DFT results

| compound | symmetry | system | functional | remark | log10 of the vacancy concentration per host atom required to trap 50% of the F at 100 °C | log10 of the vacancy concentration per host atom required to trap 50% of the F at 400 °C | log10 of the vacancy concentration per host atom required to trap 50% of the F at 800 °C |
|---|---|---|---|---|---|---|---|
| VC | Fm-3m | F at a vacancy trap on the V sublattice | r2SCAN+rVV10 on rescaled r2SCAN geometries | not checked against measurements; run without spin, though r2SCAN would give the crystal moments; the lone vacancy reconstructs, with host C displaced off the lattice sites | -48.4 | -26.5 | -16.4 |
| Nb | Im-3m | F trapped at a vacancy | RPBE on rescaled r2SCAN geometries | not checked against measurements | -23.9 | -13.4 | -8.6 |